Calculated properties

orthorhombic InCuSbO4 (space group Imma, No. 74); PBEsol; V/N: 13 Å³ per atom
monoclinic C18H8N4Se2 (space group C2/m, No. 12), under an applied pressure of 1 GPa; PBEsol+D3(BJ); theoretical bandgap: 0.0 eV
orthorhombic Pb4SSe2Te (space group Imma, No. 74), Imma ordering, 46% unlike pairs; r2SCAN; E − E(P2/m ordering): -0.012 meV per atom
rhombohedral HfCaN2 (space group R-3m, No. 166), P2/m ordered phase; PET-OMat-S (machine-learned potential); V/N: 13 Å³ per atom
orthorhombic GeSSe (space group Ima2, No. 46), fixed SiSSe cell; rVV10; theoretical bandgap: 0.8 eV
tetragonal Sn4PtNiFe2V4 (space group I-4, No. 82); rSCAN; theoretical direct band gap: 0.712 eV
trigonal Co7Ir5 (space group P3m1, No. 156); AM05 (remark: not the ground state); mean density of states in a window of roughly ±0.4 eV centred on EF: 1.226 states/eV per atom; spin polarization around the Fermi energy: -5.13 %; largest atomic spin magnetic moment: 1.672 μ_B
hexagonal AlRu3YSb (space group P-6m2, No. 187); revTPSS; net spin moment: 0.1 Bohr magnetons per atom